DFT results

formula; space group; system; theory; remark; result
monoclinic HfO2; P21/c; Nb on Hf's site, charge 0, spin 1/2, about C1 symmetry, nucleus: Nb with 7 O at 2.00 to 2.26 Å, part of the defect and with the most spin; DD-PBE0 on HSE06 geometries; "transition-metal guests' couplings missed their lab check; much of the isotropic part may be the PAW potential's error; the PAW potential put a test molecule's isotropic part far off; the orbital term is left out, and may be large"; ⁹³Nb isotropic hyperfine coupling constant -241 MHz
pristine Ir(111) surface; -; etch step CH3Cl(g) → CH3 (on 1 Ir) + Cl (on 3 Ir) (CH3Cl breaking its C-Cl bond), lateral cell area of 1.02 nm²; transition-state theory on RPBE//r2SCAN+rVV10; "not checked against measurements; a lower path may exist"; "log10 of the rate of passing over the activation barrier in s⁻¹ per available site, gas reactant at 1 Torr, 25 °C -23.8; log10 of the rate of passing over the activation barrier in s⁻¹ per available site, gas reactant at 1 Torr, 250 °C -12.4; log10 of the rate of passing over the activation barrier in s⁻¹ per available site, gas reactant at 1 Torr, 600 °C -6.1"
gaseous Cr(CO)5(N2); -; name: pentacarbonyl(dinitrogen)chromium; r2SCAN-D4//ωB97X-D3(BJ); -; ionization energy without geometry relaxation 8.52 eV
GaSb; F-43m; uniaxial strain ε_zz, z ⊥ (111), ε_xx = ε_yy = ε_xy = 0; r2SCAN; -; frequency of the softest non-translational phonon mode in a small supercell under 15% tensile strain (negative values denote imaginary modes) 1.50 THz
m-HfO2(010) between two W(110) contacts (5.6 extra O/nm²); -; "O atom (bonded to 2 W at 2.04 to 2.11 Å and 1 Hf at 2.05 Å; 3.6 Å from the defect's centre; 1.6 Å into the monoclinic HfO2(010) from the electrode's outer plane) at H on O's site (1.8 Å into the monoclinic HfO2(010) from the electrode's outer plane) in a stack"; PBEsol ΔSCF on r2SCAN geometries; "atoms' shifts narrowly missed their lab check; one small model of the interface; includes a wider rearrangement of the stack; the shift's zero is unsure by a few tenths of an eV"; "O 1s binding energy minus its mean over atoms 3 to 5.5 Å from the metal in monoclinic HfO2(010) without the defect -0.60 eV; O 1s ΔBE, initial-state part (ref. mean line 3–5.5 Å from the metal in defect-free m-HfO2(010)) 0.24 eV; final-state relaxation contribution to the O 1s binding energy shift relative to the average for atoms 3 to 5.5 Å from the metal in pristine monoclinic HfO2(010) -0.84 eV"
amorphous Ga-Zn oxide (Ga:Zn = 1:5); -; "O atom (bonded to 1 Ga and 2 Zn; 2.79 Å from the defect) at an O vacancy (charge 0; the missing O was bonded to 4 Zn; nearest metals Zn at 1.5 Å, Zn at 1.8 Å, Zn at 1.9 Å, Zn at 2.5 Å and Zn at 3.3 Å)"; LAK on r2SCAN geometries; "such values missed their lab check; a learned potential made the glass"; NQCC C_Q for ¹⁷O 5.31 MHz
clean TiO2-terminated tetragonal SrTiO3(001) surface after substitution of 5.0 O nm⁻² by 2 F each; -; removal of one surface atom as SrF2(g), lateral cell area of 1.21 nm²; rev-vdW-DF2//r2SCAN+rVV10; "not checked against measurements; a rebuilt layer, which a real surface needn't reach; an upper bound; the slab may be too thin"; removal energy at the easiest site found, with any ligands taken from the surface 5.43 eV
amorphous oxide with a metal composition of In:Ga:Zn = 2:3:1; -; "Zn atom (neighbours O at 1.97, 2.01, 2.02 and 2.24 Å; nearest metal Ga at 2.97 Å; 2.05 Å from the defect) at an O vacancy holding one H (charge 0; as H on metal; the missing O was bonded to 1 In, 2 Ga and 1 Zn; nearest metals Ga at 1.9 Å, Zn at 2.1 Å, Ga at 2.5 Å, In at 2.7 Å and Ga at 3.3 Å)"; r2SCAN; "not checked against measurements; a learned potential made the glass; it may ionize in a larger cell; the isotropic part lacks core polarization; this form is never the stable one in HSE06"; "isotropic ⁶⁷Zn hyperfine coupling constant 153 MHz; ⁶⁷Zn hyperfine tensor eigenvalue closest to zero 147 MHz; ⁶⁷Zn hyperfine tensor eigenvalue of second-largest magnitude 149 MHz; ⁶⁷Zn hyperfine principal value (largest in magnitude) 162 MHz"
near-interfacial V_O defect with one S atom added, a-SiO2 on a-InGaZnO4; -; d_int = 6.4 Å (in a-InGaZnO4, from interface #1); HISS; "one site in one model; not checked against measurements"; "binding energy of S relative to a free S atom (positive if bound), charge state +1 before and after binding 3.15 eV; binding energy of S relative to a free S atom (positive if bound), charge state 0 before and after binding 4.61 eV; sulfur binding energy (positive when bound, relative to the free atom) for E_F at the bottom of the conduction band of amorphous InGaZnO4 4.61 eV"
Cl on the Mo site at the tetragonal MoSi2(110)/TiN(001) coincidence interface; -; interfacial solute density of one atom per 1.06 nm², 6:12 surface cells in coincidence at 1.7°, TiN side strained by 2.7% and -3.8%; RPBE; "not checked against measurements; an idealized interface, with no sites tried inside the TiN; the solute relaxes over 1 Å off that site"; energy change on moving the solute from a substitutional site in bulk MoSi2 to the most stable segregation site -4.21 eV
O-site N near the a-Al2O3/a-In3GaZn2O8 interface; -; d_int = 2.4 Å (in a-In3GaZn2O8, from interface #1); HSE06; "one site in one model; the glass itself may hold the carrier; includes a wider rearrangement of the stack; its depth differs with its charge; this method missed its lab check"; thermodynamic charge-state transition energy (+5/0) measured from the valence band top of amorphous In3GaZn2O8 1.87 eV
clean (0001) surface of β-Si3N4; -; C atom (bonded to H and 2 C, and to Si of the surface) of intact adsorbed Ru(EtCp)2, surface concentration Γ = 0.67 nm⁻²; r2SCAN+rVV10; "the surface is metastable, as it has a lower form; partly dissociated, with a bond stretched by over 18%"; "carbon–hydrogen bond length 1.10 Å; min. C-C bond distance 1.48 Å; longest C-C bond distance 1.56 Å; C–Si(surf) bond length 1.90 Å; height above the topmost non-hydrogen atom of the adsorbate-free surface 1.2 Å"
diamond cubic Si; Fd-3m; Au on a lattice site next to Te on a lattice site, charge 0, spin 1/2, about Cs symmetry, nucleus: Si with 4 Si at 2.32 to 2.36 Å, 3.84 Å from the atom with the most spin, mean of 2 alike; r2SCAN on HSE06 geometries; the isotropic part lacks core polarization; "isotropic ²⁹Si hyperfine parameter A_iso -22.2 MHz; anisotropic part b of the silicon-29 hyperfine interaction (where A∥ = a + 2b) -2.81 MHz"
cleavage of hydrogen from surface-bound CHCHCH, with CHCHC and H both staying adsorbed, on NiAl(100) terminated by aluminum; -; -; harmonic transition-state theory on optB88-vdW//rev-vdW-DF2; the same calculation in rev-vdW-DF2 missed its lab check on barriers; "lg(k_fwd/s⁻¹) at 200 °C -7.0; lg(k_fwd/s⁻¹) at 300 °C -3.5; lg(k_fwd/s⁻¹) at 400 °C -1.0; log₁₀(k_−1/s⁻¹), reverse step, per site with θ = 1 for each reacting adsorbate, T = 300 °C 3.9"
diffusion of the interstitial Cu along the Σ7 (321)[-111] symmetric tilt grain boundary in rock-salt TiN; -; -; PBEsol; "not checked against measurements; a path might leave an antisite behind; may depend on the cell's width"; "energy barrier to migration along [1-45] 4.63 eV; lowest-direction migration energy relative to bulk 1.52 eV; migration barrier in the easiest direction minus the bulk's, plus the segregation energy -4.48 eV"
pure-water hydrolysis of Si-O in Si(C6H5)(OH)2-OSiH3, a cluster model of a low-κ film or a silane monolayer; -; model with 3 extra explicit waters, reacting associatively in pure water; r2SCAN-D4/SMD//B3LYP-D4; this method missed its lab check; "Gibbs free energy of association of the separated reactants into the reactant complex at 25 °C 0.8 kJ/mol; ΔG_TS1 relative to the sum of the isolated reactants (Si–O bond making, T = 25 °C) 49.5 kJ/mol; Gibbs energy change from the separated reactants to the first intermediate (adduct) at 25 °C 47.2 kJ/mol; free energy of the hydrogen-transfer transition state TS2 with respect to the isolated reactants at 25 °C 74.7 kJ/mol; free energy of intermediate 2 (an adduct) with respect to the isolated reactants at 25 °C 76.3 kJ/mol; relative free energy of the product complex (PC) at 25 °C, with the sum of the isolated reactants set to zero 18.2 kJ/mol"